First-principles data

Br1 I1 Nb1 Se2 (P-1), two-dimensional (2D) nanosheet, 4L; HSE06+D3(BJ); calculated smallest direct gap 1.859 eV
SrSn2As2 (R-3m), (11-20) surface, 6.3 Å film; DFT (r2SCAN); calculated smallest direct gap 0.993 eV
ordered GeS0.5Te0.5 (Pmc21), two-dimensional (2D) nanosheet, 2L; hybrid DFT (HSE06); calculated smallest direct gap 1.267 eV
Br3 Pb1 Tl1 (100) (Cmcm), 8.7 Å thick; HISS+SOC; calculated smallest direct gap 3.322 eV
Ba4 Cl4 Si1 (C2/m); WC; calculated smallest direct gap 0.430 eV
ordered CdSn0.5Ge0.5As2 (100) (I-42m), 11.8 Å thick; hybrid DFT (HSE06); calculated smallest direct gap 0.859 eV
Au1 Bi1 Ca1 Se3 (010) (P21/m), 8.1 Å thick; hybrid DFT (HSE06); calculated smallest direct gap 1.831 eV
Cl1 F1 Rb1 (110) (I4/mmm), 8.4 Å thick; hybrid DFT (HSE06); calculated smallest direct gap 4.986 eV
Bi1 Lu1 O6 Sr2 (010) (P21/c), 8.9 Å thick; r2SCAN+D4; calculated smallest direct gap 1.128 eV
ordered HgSe0.2Te0.8 (010) (Cm), 9.1 Å thick; hybrid DFT (HSE06) (remark: doubtful: the cells may differ in a second way, such as a distortion that only some of them made, so their differences needn't come from the stated change); calculated smallest direct gap 1.306 eV
Se3 Y2 (001) (Fddd), 12.1 Å thick; hybrid DFT (HSE06); calculated smallest direct gap 2.676 eV
K1 Na2 O4 V1, (100) thin film, approximately 14 Å thick, indexed in the ordered unit cell, with Se on the outermost O sites; hybrid DFT (HSE06); calculated smallest direct gap 2.637 eV